Computed values

AuPdSb2 (P-3m1) by r2SCAN => computed E_g (with SOC) 0.00 eV
Bi3Ni2Te (C2/m) by r2SCAN => computed E_g (with SOC) 0.00 eV